ZrSi₃O₈ (space group No. 143), [0001] axis strained uniaxially by +1.6%
functional: r2SCAN meta-GGA
mean atomic volume: 18.5 Å³/atom

ordered Ta₀.₅Nb₀.₅C (space group No. 164)
functional: SevenNet-l3i5 (machine-learned potential)
single-crystal elastic constant C44: 102.4 GPa
Hill-averaged Poisson ratio: 0.289
longitudinal wave velocity of the polycrystalline aggregate: 6.559 km/s
polycrystalline transverse sound velocity: 3.571 km/s
ΘD (elastic): 518.2 K